Computed values

We ran r2SCAN on TlBiO4 [Fdd2] and found that its bulk modulus is 117 GPa.
When Rb₁₀MoAs₁₄O₂S₂I₂ [#1] is calculated with DD-r²SCANH with spin-orbit coupling, the theoretical band gap is 1.74 eV.
We ran HSE06 fit to orders, Monte Carlo on Fe₃GaO₆ [#33] (transition: Curie) and found that its Curie temperature by the fit to orders in HSE06 is 317 K.
When ScGe [#141] (NM calculation) is calculated with r2SCAN, the density is 5.19 g/cm³, the cohesive energy is 4.72 eV/atom and the states at Fermi level is 0.254 per eV per atom.
When CaSnTa₂O₈ [#15] (NM calculation) is calculated with r²SCAN+rVV10, the volume is 12.3 Å³ per atom.
We ran UppASD on a fit to orders in HSE06 on TmFeO3 [Pnma] and found that its Néel temperature that the spin dynamics takes is 673 K, its frequency of the highest magnons at 300 K is 15.1 THz and its width of the highest magnons' line at 300 K is 1.3 THz.
We ran HSE06 on Ba₃Sc₄O₉ [#176] and found that its formation energy is -3.31 eV per atom.
We ran r2SCAN on MgB₂O₄ [#82] and found that its density is 3.16 g/cm³, its energy above competing phases is 57 meV/atom and its cohesive energy is 6.31 eV/atom.
We ran r2SCAN on Au₂RuO₆ [#2] and found that its formation energy is -0.43 eV per atom.
When Sn₃O₅ [#14] (compare: mixture) is calculated with BEEF-vdW against the same mixture relaxed again (remark: relaxed again to a volume 9% larger than its try's), the energy in BEEF-vdW above the mixture of its competing phases is -29 meV per atom.
We ran PBEsol on ordered ScGa₀.₅Al₀.₅ [#225] and found that its density is 4.20 g/cm³, its energy above competing phases is 26 meV/atom and its states at Fermi level is 0.41 per eV per atom.
When Cd₃InCr₈AsS₁₅ [#6] is calculated with r2SCAN, the formation energy is -0.95 eV per atom.